Calculated properties

## Al7BN8 in Cm, monoclinic, Ir_B, ordered alloy, under the most favorable growth conditions for the defect, Δμ_Ir = 0 eV and Δμ_B = -1.72 eV relative to the elemental phases
r²SCAN with HSE06 band edges results
remark: the host itself is unstable; the chemical potentials are unsure; not converged with the cell's size; not checked against measurements
E_f(q = +2, E_F = E_VBM): -0.66 eV
E_f(q = +1, E_F = E_VBM): 0.69 eV
E_f(q = 0, E_F = E_VBM): 2.67 eV
E_f(q = -1, E_F = E_VBM): 5.80 eV
E_f(q = -2, E_F = E_VBM): 9.75 eV
E_f(q = -3, E_F = E_VBM): 14.26 eV

## otherwise unpassivated GaN(10-10) surface, reaction NH3(g) + CH3* → NH2* + CH4(g) (exchange with a surface group; the molecule's H atom bonds to the surface group's C atom, and the rest of the molecule stays on the surface) at a surface B atom next to N, adjacent N-H group, surface supercell of 1.32 nm²
ωB97M-V//r²SCAN+rVV10 results
remark: not checked against measurements
E_ads before reaction (negative = bound): -1.65 eV
energy of the separated products relative to the separated reactants: -0.73 eV
energy change from separated reactants to products still adsorbed on the surface: -1.05 eV
ΔE_des of the gaseous product: 0.32 eV

## 4H-SiC slab with a bare (11-20) face, Cl atom (bonded to Hf; Cl-Hf 2.33 Å) of intact adsorbed HfCl4, surface coverage 0.93 nm⁻²
r²SCAN ΔSCF on r²SCAN+rVV10 geometries results
remark: not checked against measurements
Cl 2p3/2 core-level shift (CLS) from the line of Cl bound to Hf in gas-phase HfCl4: -1.61 eV
Cl 2p3/2 BE shift, initial-state part (reference: Cl bonded to Hf in gas-phase HfCl4): -0.10 eV
final-state effect on the Cl 2p3/2 core-electron binding energy shift from Cl bonded to Hf in gaseous HfCl4: -1.51 eV

## amorphous Ga-Zn oxide (Ga:Zn = 1:2), O atom (neighbours Ga at 1.86 Å (which has 4 O), Zn at 1.93 Å (4 O), Zn at 1.95 Å (4 O)), defect-free, quenched sample 4
r2SCAN results
remark: not checked against measurements; a learned potential made the glass
initial-state O 1s binding energy relative to the average for oxygen in the defect-free film: -0.13 eV

## one Zr atom on a substrate-free 1T-HfS2 single layer with an isolated S vacancy in the upper atomic plane of S, at the top of the penetration barrier
r²SCAN+rVV10 results
z coordinate relative to the sheet's mid-plane: 0.11 Å
Q_B(Zr): 1.69 e
nearest-neighbor Zr–S distance: 2.61 Å
nearest-neighbor Zr–Hf distance: 2.81 Å
ΔE_def(sheet): 5.54 eV

## Pca2₁ Hf0.5Zr0.5O2, (011) film, -1% biaxial strain, Hf16Zr16O64 SQS cell, homogeneous polarization switching via the tetragonal phase
PBEsol results
remark: the same calculation in r2SCAN+rVV10 missed its lab check; real films switch at far lower fields
intrinsic coercive field for forward switching, from the steepest slope of the energy path: 13.8 MV/cm
backward-switching intrinsic E_c, from the steepest gradient of the energy–polarization path: 13.7 MV/cm

## Cl at the Σ17 (530)[001] symmetric tilt grain boundary in bcc W, substituting for W, 3.42 solute atoms per nm²
LAK + Landauer transport results
remark: the same calculation in r2SCAN missed its lab check on pure metals' clean boundaries; the solute changed the boundary's structure; may not be converged
change in specific resistance relative to the clean grain boundary: 0.33 fΩ m²
resistance-area product: 2.10 fΩ m²
mean reflection coefficient for electrons: 60.6 %
G/A (Landauer): 0.2890 ×10¹⁵ S/m²

## gas-phase addition Mo((CH3)3CN)2Cl2 + SiH4 → Mo((CH3)3CNH)((CH3)3CN)(SiH3)Cl2
r²SCAN-D4//ωB97X-D3(BJ) results
remark: not checked against measurements
Δ_rH(298 K): 1.4 kJ mol⁻¹

## o-phase Hf0.5Zr0.5O2 MIM stack (TiN(111) electrodes, O excess of 5.6 atoms nm⁻²), Hf atom (bonded to 6 O at 2.00 to 2.28 Å; 2.1 Å from the defect's centre; 2.8 Å into the orthorhombic Hf0.5Zr0.5O2 from the electrode's outer plane that the polarization points towards) at an O vacancy (3.9 Å into the orthorhombic Hf0.5Zr0.5O2 from the electrode's outer plane that the polarization points towards) in a stack
r2SCAN results
remark: one small model of the interface; the oxide has a head-to-head domain wall
ground-state Bader charge of Hf: 2.32 e
increase in electron population on the core-hole atom from states within about 1 eV of the Fermi energy: 0.53

## gas-phase DEA pathway of PtCl2(CO)2 with PtCl2(CO)⁻ as the ionic fragment and CO as the neutral fragment
CCSD(T)//ωB97X-D3(BJ) results
remark: not checked against measurements
reaction threshold energy from thermochemistry at 0 K: -1.41 eV

## distorted, bare (100) slab of cubic TaN, Mo atom (in Cl4MoO; bonded to O and 4 Cl, and to N and 2 Ta of the surface) of reacted MoOCl4 (split into Cl4Mo (on N and Ta) and O (on Ta)), surface coverage 0.65 nm⁻²
r²SCAN ΔSCF on r²SCAN+rVV10 geometries results
remark: not checked against measurements; the thin slab distorts; the surface is metastable, as it has a lower form; the slab is probably too thin, so it may be 0.4 eV off; other products may be lower; less sure for a transition metal in a compound
vacuum-referenced Mo 3d5/2 BE shift (WF of the adsorbate-free surface added) from Mo coordinated to O and 4 Cl in MoOCl4 vapor: -8.37 eV
initial-state part of the Mo 3d5/2 shift (relative to Mo bonded to O and 4 Cl in gaseous MoOCl4, after adding the adsorbate-free surface's work function): -4.89 eV
final-state (screening) part of the Mo 3d5/2 shift (relative to Mo bonded to O and 4 Cl in gaseous MoOCl4, after adding the adsorbate-free surface's work function): -3.48 eV

## bilayer of WSiGeN4 (N-Si-N-W-N-Ge-N from the bottom) on WSiGeN4 (N-Ge-N-W-N-Si-N from the bottom) sliding from AbBcBbA BaAcAaB to AbBcBbA CbBaBbC stacking, stacking written from the bottom layer up, anion sites capitalized
rev-vdW-DF2 results
remark: not checked against measurements; this method probably binds layers somewhat too strongly
interlayer binding energy (in AbBcBbA BaAcAaB stacking): 26.85 meV/Å²
sliding barrier (out of AbBcBbA BaAcAaB stacking): 49.52 meV per unit cell
sliding barrier per area (out of AbBcBbA BaAcAaB stacking): 6.531 meV/Å²
sliding barrier (out of AbBcBbA CbBaBbC stacking): 0.43 meV per unit cell

## Fd-3m Si_(1−x)S_x with x = 1.56% (7.7×10²⁰ substitutional S atoms per cm³), neutral dopants in a periodic supercell, undoped r2SCAN lattice parameters, without SOC
r2SCAN results
remark: not checked against measurements; its carriers are neither clearly free nor bound
valence-band shift ΔE_v relative to the undoped crystal, aligned at the host cores: -0.096 eV
spectral weight retained by the valence band edge: 96 %
VBM weight on S: 1.6 %

## RuTi in Pm-3m, cubic, vacancy-assisted Be migration, occupying the Ru lattice site, associated with a missing Ru atom
PBEsol on r²SCAN geometries results
remark: the same calculation in r2SCAN missed its lab check; a structure wasn't relaxed in its final electronic state; an upper bound
activation energy for diffusion with a frozen-in vacancy concentration: 3.91 eV

## aqueous [VO2(C2H4O2)2(H2O)2]⁺ ion, distorted octahedral, singlet, ligand bound by 2 carboxyl O, protonated at carboxyl O ×2; ligand, in any protonation state: acetate
ωB97M-V/SMD//B3LYP-D4 with no outer waters results
IAO partial charge of V: 1.41 e
mean intrinsic atomic orbital charge per acetate ligand: 0.09 e
IAO group charge averaged over the water ligands: 0.23 e
average IAO charge per oxo ligand: -0.53 e
q_IAO(most positive H): 0.456 e

## saddle point for Si migration into the Al/Ru-terminated (110) surface of RuAl, Si at 1.3 atoms/nm², between the most stable on-surface site and the most stable site in the 2.15–4.3 Å subsurface region
rev-vdW-DF2 results
remark: the saddle leads to a state with a displaced host atom
perpendicular height of silicon measured from the outermost atoms of the clean surface: -3.88 Å
Si–Ru nearest-neighbour distance: 2.15 Å
Si–Al nearest-neighbour distance: 2.16 Å
Bader effective charge of Si: 0.13 e

## a single Mg adatom on Rh(111), unreacted with the surface
r²SCAN+rVV10 results
remark: this method missed its lab check; the slab's magnetism may be an artefact
adatom binding energy E_b, free-atom reference (positive = bound): 2.83 eV

## α-quartz GeO2 in P3121, Al on Ge's site next to P on Ge's site, charge +1, spin 1/2, about C1 symmetry, nucleus: O with 1 Ge at 1.83 Å and 1 Al at 1.85 Å, with the most spin
HSE06 results
remark: HSE06, which gave the structure, may spread the hole too far
oxygen-17 hyperfine interaction tensor eigenvalue closest to zero: 72.0 MHz
¹⁷O principal hyperfine coupling constant (middle by magnitude): 74.3 MHz
largest-magnitude principal value of the ¹⁷O hyperfine tensor: -290 MHz
core correction A_1c to the ¹⁷O Fermi-contact hyperfine coupling: 103 MHz

## bare (-111) surface of monoclinic ZrO2, I atom (bonded to Si, and to Zr of the surface) of intact adsorbed SiH2I2, surface coverage 0.75 nm⁻²
PBEsol ΔSCF on r²SCAN+rVV10 geometries results
remark: its lab check passed, but had no case like this; partly dissociated, with a bond stretched by over 18%; at best metastable, as a reacted form is lower
I 3d5/2 core ionization energy (relative to the vacuum level of the surface with no adsorbate, calibrated using one experimental peak): 625.04 eV

## gaseous Co(OAc)2, name: bis(acetato)cobalt
binary-encounter-Bethe (BEB) theory on Hartree-Fock orbitals with an ωB97M-V threshold results
remark: not checked against measurements; its ionization threshold is unsure; Hartree-Fock's electronic state differs from DFT's, so it's rougher
electron-impact ionisation rate coefficient for Maxwellian electrons at kT = 2 eV: 1.1e-16 m³/s
electron-impact ionisation rate coefficient for Maxwellian electrons at kT = 3 eV: 1.3e-15 m³/s
electron-impact ionisation rate coefficient for Maxwellian electrons at kT = 5 eV: 1.2e-14 m³/s

## amorphous Ta2O5 surface at a coverage of 4.7 OH per nm², C atom (in C8H20N2OTa; bonded to 2 H, N and C; C-N 1.46 Å, C-C 1.52 Å) of the adsorbed product of the step O-Ta(NtBu)(NEt2)2* + H2O → O-Ta(NtBu)(NEt2)(OH)* + HNEt2 (earlier: Ta(NtBu)(NEt2)3 binds at O-H and loses NEt2 as HNEt2), surface coverage 0.79 nm⁻²
r²SCAN ΔSCF on r²SCAN+rVV10 geometries results
remark: its lab check passed, but had no case like this; one small patch, and a learned potential made the glass; the surface is metastable, as it has a lower form; the product may have lower forms
C 1s core ionization energy (relative to the vacuum level of the surface with no adsorbate, calibrated using one experimental peak): 290.10 eV

## free-standing ZrO2 slab (parent phase: monoclinic P21/c, orientation: (-111), cation layers: 6), 2 H2O adsorbed on each face and 2 Y for Zr with 1 V_O, all per 44 Å² cell, dopants in the subsurface (second) cation layer
r²SCAN+rVV10 results
remark: not checked against measurements
average bond-vector distortion on doping, cation layer 1 counted from the dopant side: 0.48 Å
average bond-vector distortion on doping, cation layer 2 counted from the dopant side: 0.46 Å
average bond-vector distortion on doping, cation layer 3 counted from the dopant side: 0.20 Å
average bond-vector distortion on doping, cation layer 4 counted from the dopant side: 0.11 Å
average bond-vector distortion on doping, cation layer 5 counted from the dopant side: 0.06 Å
average bond-vector distortion on doping, cation layer 6 counted from the dopant side: 0.04 Å

## cubic yttrium sesquioxide, Sn_Y, -2 charge state, spin-1/2, at the Y site with 6 O neighbors at an average distance of 2.28 Å, near-C3 symmetry
DD-PBE0 on HSE06 geometries results
remark: this charge is never the stable one
total net spin on oxygen atoms: 0.37 electrons
total net spin on tin atoms: 0.43 electrons
total net spin on yttrium atoms: 0.20 electrons

## amorphous mixed oxide of indium, gallium and zinc in the atomic proportions 3:2:1, O atom (bonded to 2 In, 1 Ga and 1 Zn; 3.19 Å from the defect) at an O vacancy (charge 0; the missing O was bonded to 1 In, 2 Ga and 1 Zn; nearest metals Ga at 1.8 Å, In at 1.8 Å, Zn at 2.5 Å, Ga at 2.5 Å and Ga at 3.5 Å)
LAK on r²SCAN geometries results
remark: such values missed their lab check; a learned potential made the glass
C_Q (e²qQ/h) of ¹⁷O: 2.39 MHz

## 2H-tungsten(IV) selenide in P6_3/mmc, hexagonal, O_Se-Ta_W, 2H polytype, at the measured lattice, charge -1, Cs symmetry, local vibrational mode: the highest of 4
RPBE results
mode frequency (harmonic): 497 cm-1

## diamond (carbon), As_C-N_C, charge +1, Cs symmetry, atom: the defect's N, with 2 C and 1 As as neighbours
PBEsol at r²SCAN's lattice results
Einstein wavenumber ν̃_E in the stiffest direction with the remaining atoms held fixed: 1027 cm-1

## amorphous In-Ga-Zn oxide (In:Ga:Zn = 5:1:6), O atom (bonded to 2 In and 2 Zn; 2.97 Å from the defect) at an O vacancy holding one H (charge -1; as H on metal; the missing O was bonded to 4 Zn; nearest metals Zn at 1.8 Å, Zn at 1.9 Å, Zn at 2.1 Å, Zn at 2.1 Å and Ga at 3.5 Å)
HSE06 on r²SCAN geometries results
remark: such values missed their lab check; a learned potential made the glass; it may ionize in a larger cell; metals trap two of the electrons, and in HSE06 such forms are almost never as stable as charge +1
C_Q (e²qQ/h) of ¹⁷O: -1.71 MHz

## Ta2AlC in P63/mmc, Sb migration by the vacancy mechanism, on Al's site, paired with a vacancy of Al
r2SCAN results
transition-state antimony magnetic moment: 0 μB
relaxation volume ΔV_rel at the transition state: 3.9 Å^3
minimum Sb-Ta distance at the transition state: 2.82 Å
minimum Sb-Al distance at the transition state: 2.92 Å

## Mo in Im-3m, ordered alloy with Hf on 1 of 16 Mo sites, neutral Mo15Hf cell of symmetry Pm-3m, in tension along [100], other stresses relaxed
PBEsol results
tensile Cauchy stress σ at a strain of 1%: 3.59 GPa
tensile Cauchy stress σ at a strain of 2.5%: 8.67 GPa
tensile Cauchy stress σ at a strain of 5%: 16.3 GPa
tensile Cauchy stress σ at a strain of 7.5%: 22.5 GPa
tensile Cauchy stress σ at a strain of 10%: 26.8 GPa
tensile Cauchy stress σ at a strain of 11.2%: 27.8 GPa

## a bilayer of HfSSe (S-Hf-Se from the bottom) on HfS2 in AbC BcA stacking, sites lettered from the bottom, anions in capitals, strained to a common lattice
rev-vdW-DF2 results
remark: not checked against measurements
calculated E_gap: 0.43 eV

## elemental ruthenium in P6_3/mmc, hexagonal, (0001) cleavage with Zr replacing Ru atoms at the fracture plane, 1 Zr per 4 primitive in-plane unit cells (planar density 3.95 × 10¹⁴ cm⁻²), electrically neutral cell, fracture plane between layers initially 2.13 Å apart
r²SCAN+rVV10 on r²SCAN geometries results
remark: the same calculation in r2SCAN missed its lab check
change in relaxed work of separation per Zr atom (bulk-to-surface segregation energy, negative if embrittling): -1.03 eV
relative change in relaxed W_sep vs. the pure crystal: -10.0 %

## Ge4SeS3 in P-1, Sb on Ge's site, an ordered alloy, on the 2i site with 3 S neighbours at a mean 2.44 Å
DD-RSH-CAM results
remark: this method missed its lab check
highest stable charge state: 1 e
lower end of the stable charge-state range: -1 e